According to HSE06 ΔSCF on r2SCAN geometries, an In atom (with a share of the trapped electrons; neighbours O at 2.22, 2.26, 2.28 and 2.49 Å; nearest metal Ga at 2.80 Å; 2.67 Å from the defect) at interstitial H (charge -1; as a hydroxyl; nearest metals Ga at 2.5 Å, In at 2.7 Å, In at 2.8 Å, In at 3.0 Å and In at 3.1 Å) in a-In-Ga-O (cation ratio In:Ga = 2:1) (remark: not checked against measurements; a learned potential made the glass; it may ionize in a larger cell; metals trap two of the electrons, and in HSE06 such forms are almost never as stable as charge +1; includes a lasting rearrangement of the glass; without the cell's charged background, about 0.2 eV higher per unit of positive charge) has a core-electron binding energy shift ΔCEBE of In 3d from the In mean in the defect-free film of -0.13 eV. At the HSE06 ΔSCF on r2SCAN geometries level, an In atom (neighbours O at 2.01, 2.10, 2.15, 2.22 and 2.51 Å; nearest metal In at 3.15 Å; 2.44 Å from the defect) at an O vacancy (charge +2; the missing O was bonded to 3 In; nearest metals In at 2.1 Å, In at 2.2 Å, In at 2.4 Å, In at 2.8 Å and In at 3.3 Å) in amorphous In₂O₃ (remark: not checked against measurements; a learned potential made the glass; without the cell's charged background, about 0.2 eV higher per unit of positive charge) shows a core-electron binding energy shift ΔCEBE of In 3d from the In mean in the defect-free film of 0.65 eV. According to HSE06 ΔSCF, an In atom (bonded to 5 O at 2.06 to 2.22 Å; 3.3 Å from the defect's centre; 1.3 Å into the amorphous InGaZnO4 from the interface) at an O vacancy with added S (charge +2; 0.7 Å into the amorphous InGaZnO4 from the interface) in a stack of bilayer of a-Al₂O₃ on top of a-InGaZnO₄ (remark: atoms' shifts narrowly missed their lab check; one small model of the interface; includes a wider rearrangement of the stack; atoms move off their sites) has an In 3d chemical shift from the average binding energy in the bulk-like region of the amorphous InGaZnO₄ in the absence of the defect of 0.83 eV. At the HSE06 ΔSCF level, an added In atom (bonded to 5 O at 2.02 to 2.32 Å; 2.1 Å into the amorphous Al2O3 from the interface) at In on Al's site (charge 0; 2.1 Å into the amorphous Al2O3 from the interface) in a stack of amorphous Al2O3 on amorphous InGaZn4O7 (remark: atoms' shifts narrowly missed their lab check; one small model of the interface; includes this model's interface dipole) shows an In 3d chemical shift from the average binding energy in the bulk-like region of the amorphous InGaZn₄O₇ in the absence of the defect of 0.28 eV.